Computed values

r²SCAN run on amorphous In-Zn oxide (In:Zn = 2:1), In atom (bonded to 5 O at 2.12 to 2.22 Å), defect-free, quenched sample 4 (remark: such values missed their lab check, which had only other elements; a learned potential made the glass) finished: quadrupole coupling C_Q of ¹¹⁵In = 247 MHz, field-gradient asymmetry η = 0.47
r²SCAN run on a-InGaO (In:Ga = 1:2), In atom (bonded to 6 O; 3.92 Å from the defect) at interstitial H (charge +1; as a hydroxyl; nearest metals In at 2.5 Å, In at 2.5 Å, In at 2.7 Å, Ga at 2.7 Å and Ga at 2.7 Å) (remark: such values missed their lab check, which had only other elements; a learned potential made the glass) finished: quadrupole coupling C_Q of ¹¹⁵In = 323 MHz, field-gradient asymmetry η = 0.21
r²SCAN run on a-InGaO (In:Ga = 3:1), In atom (neighbours O at 2.08, 2.14, 2.19, 2.22, 2.22 and 2.23 Å; nearest metal In at 3.15 Å; 2.58 Å from the defect) at interstitial H (charge +1; as a hydroxyl; nearest metals In at 2.6 Å, In at 2.6 Å, In at 2.6 Å, In at 2.8 Å and In at 3.2 Å) (remark: such values missed their lab check, which had only other elements; a learned potential made the glass; includes a lasting rearrangement of the glass) finished: quadrupole coupling C_Q of ¹¹⁵In = -118 MHz, field-gradient asymmetry η = 0.85
HSE06 on r²SCAN geometries run on amorphous In2O3, In atom (with a share of the trapped electrons; neighbours O at 2.09, 2.14, 2.14 and 2.28 Å; nearest metal In at 3.08 Å; 1.81 Å from the defect) at an O vacancy with one H 3.8 Å away (charge -1; as H on metal; the missing O was bonded to 3 In; the metals nearest to the vacant site are In at 1.8 Å, In at 1.9 Å, In at 2.2 Å, In at 3.5 Å and In at 3.5 Å) (remark: such values missed their lab check, which had only other elements; a learned potential made the glass; it may ionize in a larger cell; metals trap two of the electrons, and in HSE06 such forms are almost never as stable as charge +1) finished: quadrupole coupling C_Q of ¹¹⁵In = -224 MHz, field-gradient asymmetry η = 0.80
r²SCAN run on a-InGaO (In:Ga = 2:1), In atom (bonded to 5 O at 2.08 to 2.22 Å), defect-free quenched configuration #7 (remark: such values missed their lab check, which had only other elements; a learned potential made the glass) finished: quadrupole coupling C_Q of ¹¹⁵In = 81 MHz, field-gradient asymmetry η = 0.33
HSE06 on r²SCAN geometries run on amorphous In-Zn oxide (In:Zn = 5:1), In atom (bonded to 5 O; to 6 O without the defect; 3.47 Å from the defect) at an O vacancy (charge +2; the missing O was bonded to 4 In; nearest metals In at 2.3 Å, In at 2.7 Å, In at 2.7 Å, In at 2.9 Å and In at 3.5 Å) (remark: such values missed their lab check, which had only other elements; a learned potential made the glass; includes a lasting rearrangement of the glass; the sign means little, as η is near 1) finished: quadrupole coupling C_Q of ¹¹⁵In = 275 MHz
LAK on r²SCAN geometries run on a-InGaZnO (In:Ga:Zn = 3:2:1), In atom (bonded to 5 O; 3.35 Å from the defect) at interstitial H (charge -1; as H on metal; nearest metals Ga at 1.6 Å, In at 2.3 Å, Zn at 2.7 Å, In at 2.8 Å and In at 3.3 Å) (remark: such values missed their lab check, which had only other elements; a learned potential made the glass; usually not the lowest form at this charge) finished: quadrupole coupling C_Q of ¹¹⁵In = 244 MHz
HSE06 on r²SCAN geometries run on a-InGaZnO (In:Ga:Zn = 2:3:1), In atom (neighbours O at 2.13, 2.18, 2.22, 2.25 and 2.41 Å; H at 1.90 Å; nearest metal Zn at 3.20 Å; 1.9 Å from the defect) at interstitial H (charge -1; as H on metal; nearest metals In at 1.9 Å, In at 2.0 Å, Ga at 3.0 Å, Ga at 3.2 Å and In at 3.4 Å) (remark: such values missed their lab check, which had only other elements; a learned potential made the glass; the structure isn't a minimum in HSE06; usually not the lowest form at this charge) finished: quadrupole coupling C_Q of ¹¹⁵In = -245 MHz, field-gradient asymmetry η = 0.64
LAK on r²SCAN geometries run on a-InGaZnO (In:Ga:Zn = 5:1:6), In atom (with a share of the trapped electrons; neighbours O at 2.05, 2.18 and 2.21 Å; nearest metal In at 2.90 Å; 2.69 Å from the defect) at an O vacancy holding one H (charge -1; as H on metal; the missing O was bonded to 1 In and 2 Zn; nearest metals Zn at 1.9 Å, Zn at 2.0 Å, In at 2.4 Å, In at 2.7 Å and Zn at 2.8 Å) (remark: such values missed their lab check, which had only other elements; a learned potential made the glass; metals trap two of the electrons, and in HSE06 such forms are almost never as stable as charge +1) finished: quadrupole coupling C_Q of ¹¹⁵In = -270 MHz, field-gradient asymmetry η = 0.87
HSE06 on r²SCAN geometries run on a-InGaZnO (In:Ga:Zn = 2:1:2), In atom (with a share of the trapped electrons; neighbours O at 2.19, 2.20, 2.40 and 2.43 Å; nearest metal Zn at 2.85 Å; 1.94 Å from the defect) at an O vacancy (charge 0; the missing O was bonded to 1 In and 3 Zn; nearest metals Zn at 1.5 Å, In at 1.9 Å, Zn at 2.3 Å, Zn at 2.5 Å and Zn at 3.7 Å) (remark: such values missed their lab check, which had only other elements; a learned potential made the glass) finished: quadrupole coupling C_Q of ¹¹⁵In = -304 MHz, field-gradient asymmetry η = 0.50
r²SCAN run on amorphous In-Ga-Zn oxide (In:Ga:Zn = 1:2:1), In atom (with a share of the trapped electrons; neighbours O at 2.11, 2.22 and 2.59 Å; nearest metal Zn at 2.64 Å; 3.1 Å from the defect) at interstitial H (charge -1; as a hydroxyl; nearest metals In at 2.6 Å, In at 2.6 Å, Ga at 2.7 Å, Ga at 2.8 Å and Ga at 3.0 Å) (remark: such values missed their lab check, which had only other elements; a learned potential made the glass; metals trap two of the electrons, and in HSE06 such forms are almost never as stable as charge +1; includes a lasting rearrangement of the glass) finished: quadrupole coupling C_Q of ¹¹⁵In = -527 MHz, field-gradient asymmetry η = 0.72
HSE06 on r²SCAN geometries run on a-InZnO (In:Zn = 1:2), In atom (bonded to 4 O; to 5 O without the defect; 3.12 Å from the defect) at interstitial H (charge -1; as a hydroxyl; nearest metals Zn at 2.3 Å, In at 2.4 Å, Zn at 2.5 Å, Zn at 2.6 Å and In at 3.1 Å) (remark: such values missed their lab check, which had only other elements; a learned potential made the glass; it may ionize in a larger cell; metals trap two of the electrons, and in HSE06 such forms are almost never as stable as charge +1; includes a lasting rearrangement of the glass) finished: quadrupole coupling C_Q of ¹¹⁵In = 208 MHz